Calculated properties

Calculations on the reaction SiH2Cl* → SiHCl* + H* (decomposition of an adsorbed fragment; the group's H moves to a surface Si atom that is three or more bonds from its site, and its Si atom bonds to a surface Si atom that is two bonds from its site) at the two atoms of one dimer (Si-SiH2Cl and Si-Cl) on otherwise clean Si(001)-(2×1) with one subsurface Ge atom directly below the reaction site (A = 2.36 nm² per surface cell) with r²SCAN+rVV10 (remark: a bare dimer is flat rather than buckled in some state) yield a change in zero-point energy on reaction of 0.01 eV.
Calculations on the etch step (*Si)2SiF2 + F(g) → (*Si)SiF3 + *Si• (F• breaking the Si-Si back bond; once the site has reacted with 1 HF) on Si(111) whose top-layer Si atoms each carry one H (surface area of 1.15 nm² per cell) with r²SCAN+rVV10 (remark: the path was followed in a higher electronic state) yield a difference in zero-point vibrational energy between the product and the separated reactants of 0.06 eV.